Calculated properties

Calculations on Mg4AuCu [I422] with TM yield a density of states within about 0.2 eV of the Fermi energy of 0.359 states/eV per atom.
With WC, we obtain for tetragonal AgAl2BaSi [I4mm] a density of states within about 0.2 eV of the Fermi energy of 0.302 states/eV per atom.
Calculations on Ta4Au [I4/m] (+1% biaxial strain in the (110) plane) with r2SCAN yield a density of states within about 0.2 eV of the Fermi energy of 0.836 states/eV per atom, an energy difference ΔE with respect to the unstrained lattice of 2.961 meV atom⁻¹ and an average in-plane normal stress (+ tensile, − compressive) of 2.617 GPa.
With r²SCAN+SOC, we obtain for triclinic SnTi2S5Te [P1] a density of states within about 0.2 eV of the Fermi energy of 0.125 states/eV per atom.
With PBEsol, we obtain for La3AlS [Pm-3m] a density of states within about 0.2 eV of the Fermi energy of 0.632 states/eV per atom, a Hill-averaged shear modulus G_H of 28.12 GPa, a VRH Young's modulus of 72.46 GPa, a C11 of 145.9 GPa, a C12 of 12.78 GPa and a C44 of 14.40 GPa.
With LDA, we obtain for cubic PbAuNi2 [Fm-3m] a density of states within about 0.2 eV of the Fermi energy of 0.568 states/eV per atom, a mean magnitude of the group velocity on the Fermi surface of 6.134 10⁵ m/s, a Hill-averaged shear modulus G_H of 33.01 GPa, a VRH Young's modulus of 93.04 GPa, a C11 of 187.7 GPa and a C12 of 162.7 GPa.
Calculations on tetragonal TaTiGe [I4/mmm] with optB86b-vdW yield a density of states within about 0.2 eV of the Fermi energy of 0.576 states/eV per atom.
Calculations on cubic SnInNb6 [Pm-3] (-1% strain applied along the [001] axis) with HSE06 yield a density of states within about 0.2 eV of the Fermi energy of 1.131 states/eV per atom.